Simulation summary

Task: estimate the LAK on r²SCAN geometries result for an In atom (neighbours O at 2.05, 2.09, 2.18, 2.24 and 2.25 Å; nearest metal In at 3.13 Å; 2.4 Å from the defect) at an O vacancy (charge +1; the missing O was bonded to 2 In and 1 Ga; nearest metals Ga at 1.7 Å, In at 1.9 Å, In at 2.4 Å, Zn at 3.2 Å and Zn at 3.3 Å) in a-InGaZnO4 (cooling rate 3 K/ps) (remark: not checked against measurements; a learned potential made the glass; the isotropic part lacks core polarization; this form is never the stable one in HSE06).
Answer: isotropic ¹¹⁵In hyperfine coupling -31.0 MHz, principal ¹¹⁵In hyperfine value (smallest in size) -29.1 MHz, principal ¹¹⁵In hyperfine value (middle in size) -31.6 MHz and principal ¹¹⁵In hyperfine value (largest in size) -32.2 MHz

Q: What does LAK on r²SCAN geometries give for an In atom (neighbours O at 2.10, 2.13, 2.15, 2.20 and 2.33 Å; nearest metal Ga at 3.14 Å; 2.56 Å from the defect) at an O vacancy (charge +1; the missing O was bonded to 2 In and 1 Ga; nearest metals Ga at 1.6 Å, In at 2.5 Å, In at 2.6 Å, Zn at 2.9 Å and Ga at 2.9 Å) in amorphous phase of In-Ga-Zn-O with 2:3:1 cation stoichiometry (remark: not checked against measurements; a learned potential made the glass; the isotropic part lacks core polarization; this form is never the stable one in HSE06)?
A: The isotropic ¹¹⁵In hyperfine coupling is 499 MHz, the principal ¹¹⁵In hyperfine value (smallest in size) is 467 MHz, the principal ¹¹⁵In hyperfine value (middle in size) is 473 MHz and the principal ¹¹⁵In hyperfine value (largest in size) is 558 MHz.

Q: What does r2SCAN meta-GGA give for an In atom (neighbours O at 2.08, 2.11, 2.20, 2.20 and 2.32 Å; nearest metal Zn at 3.14 Å; 2.27 Å from the defect) at an O vacancy (charge +1; the missing O was bonded to 2 In and 2 Zn; nearest metals Zn at 2.2 Å, In at 2.2 Å, In at 2.3 Å, Zn at 2.5 Å and Zn at 3.5 Å) in amorphous In-Ga-Zn oxide (In:Ga:Zn = 2:1:1) (remark: not checked against measurements; a learned potential made the glass; it may ionize in a larger cell; this method's Ga and In couplings were 30 to 70% too small in two measured radicals; the isotropic part lacks core polarization; this form is never the stable one in HSE06)?
A: The isotropic ¹¹⁵In hyperfine coupling is 883 MHz, the principal ¹¹⁵In hyperfine value (smallest in size) is 856 MHz, the principal ¹¹⁵In hyperfine value (middle in size) is 859 MHz and the principal ¹¹⁵In hyperfine value (largest in size) is 934 MHz.

Q: What does HSE06 on r²SCAN geometries give for an In atom (neighbours O at 2.08, 2.08, 2.11 and 2.14 Å; H at 1.97 Å; nearest metal In at 3.00 Å; 1.97 Å from the defect) at interstitial H (charge 0; as H on metal; nearest metals Zn at 1.9 Å, In at 2.0 Å, Ga at 2.6 Å, In at 2.9 Å and Zn at 3.0 Å) in amorphous In-Ga-Zn oxide (In:Ga:Zn = 3:1:2) (remark: a learned potential made the glass; the structure isn't a minimum in HSE06; this method's Ga and In couplings were 30 to 70% too small in two measured radicals; the isotropic part lacks core polarization; this form is never the stable one in HSE06)?
A: The isotropic ¹¹⁵In hyperfine coupling is -330 MHz, the principal ¹¹⁵In hyperfine value (smallest in size) is -276 MHz, the principal ¹¹⁵In hyperfine value (middle in size) is -348 MHz and the principal ¹¹⁵In hyperfine value (largest in size) is -365 MHz.

Task: estimate the LAK on r²SCAN geometries result for an In atom (neighbours O at 2.05, 2.05, 2.07 and 2.16 Å; nearest metal Ga at 3.15 Å; 2.72 Å from the defect) at an O vacancy (charge +1; the missing O was bonded to 2 In and 1 Ga; nearest metals Ga at 1.9 Å, In at 2.7 Å, Ga at 3.0 Å, Ga at 3.2 Å and In at 3.2 Å) in amorphous In-Ga oxide (In:Ga = 1:2) (remark: not checked against measurements; a learned potential made the glass; it may ionize in a larger cell; the isotropic part lacks core polarization; this form is never the stable one in HSE06).
Answer: isotropic ¹¹⁵In hyperfine coupling 38.4 MHz, principal ¹¹⁵In hyperfine value (smallest in size) 37.5 MHz, principal ¹¹⁵In hyperfine value (middle in size) 37.9 MHz and principal ¹¹⁵In hyperfine value (largest in size) 39.9 MHz

Q: What does r2SCAN meta-GGA give for an In atom (neighbours O at 2.07, 2.07 and 2.12 Å; nearest metal Zn at 2.99 Å; 3.38 Å from the defect) with the most spin in its sphere at an O vacancy holding one H (charge 0; as H on metal; the missing O was bonded to 3 In and 1 Zn; nearest metals Zn at 1.9 Å, In at 2.2 Å, In at 2.8 Å, In at 3.4 Å and Zn at 3.8 Å) in amorphous In-Ga-Zn oxide (In:Ga:Zn = 1:1:2) (remark: not checked against measurements; a learned potential made the glass; this method's Ga and In couplings were 30 to 70% too small in two measured radicals; the isotropic part lacks core polarization; this form is never the stable one in HSE06)?
A: The isotropic ¹¹⁵In hyperfine coupling is 3805 MHz, the principal ¹¹⁵In hyperfine value (smallest in size) is 3716 MHz, the principal ¹¹⁵In hyperfine value (middle in size) is 3718 MHz and the principal ¹¹⁵In hyperfine value (largest in size) is 3980 MHz.

Task: estimate the LAK on r²SCAN geometries result for an In atom (neighbours O at 2.06, 2.16, 2.18 and 2.29 Å; nearest metal Zn at 3.00 Å; 2.11 Å from the defect) with the most spin in its sphere at an O vacancy (charge +1; the missing O was bonded to 3 In and 1 Zn; nearest metals Zn at 2.0 Å, In at 2.1 Å, In at 2.6 Å, In at 3.1 Å and Zn at 3.6 Å) in amorphous In-Ga-Zn oxide (In:Ga:Zn = 4:2:3) (remark: not checked against measurements; a learned potential made the glass; it may ionize in a larger cell; the isotropic part lacks core polarization; this form is never the stable one in HSE06).
Answer: isotropic ¹¹⁵In hyperfine coupling 2679 MHz, principal ¹¹⁵In hyperfine value (smallest in size) 2625 MHz, principal ¹¹⁵In hyperfine value (middle in size) 2629 MHz and principal ¹¹⁵In hyperfine value (largest in size) 2784 MHz

Q: What does HSE06 on r²SCAN geometries give for an In atom (neighbours O at 2.10, 2.16, 2.19, 2.20 and 2.23 Å; nearest metal Zn at 2.95 Å; 2.63 Å from the defect) at an O vacancy holding one H (charge 0; as H on metal; the missing O was bonded to 1 In and 3 Zn; nearest metals In at 1.9 Å, Zn at 1.9 Å, In at 2.4 Å, In at 2.6 Å and Zn at 3.2 Å) in amorphous In-Zn mixed oxide with a molar In-to-Zn ratio of 1:2 (remark: not checked against measurements; a learned potential made the glass; it may ionize in a larger cell; this method's Ga and In couplings were 30 to 70% too small in two measured radicals; the isotropic part lacks core polarization; this form is never the stable one in HSE06)?
A: The isotropic ¹¹⁵In hyperfine coupling is 51.8 MHz, the principal ¹¹⁵In hyperfine value (smallest in size) is 48.1 MHz, the principal ¹¹⁵In hyperfine value (middle in size) is 48.7 MHz and the principal ¹¹⁵In hyperfine value (largest in size) is 58.6 MHz.